{"formula": "C8H18N2Te4", "sg": "C2/m", "case": "+1.5% biaxial strain in the (100) plane", "xc": "rVV10", "effective mass of electrons [m_e]": 1.21}